First-principles data

According to DFT (PBEsol), a neutral W vacancy in WMoN2 [P63/mmc] (32-atom cell) has an avg. 1NN radial relaxation around the defect (+ outward, − inward) of -0.005 angstrom and a greatest distance moved by any host atom of 0.105 angstrom.
According to rev-vdW-DF2, PtTe [R-3m] has a DOS near EF (about ±0.4 eV) of 0.469 states/eV per atom.